{"compound": "PbLaZnNbO6", "space_group": "R3", "method": "HSE06 hybrid DFT", "isotropic aggregate VS [km s⁻¹]": 2.435, "elastic Debye temperature θD [K]": 343.7}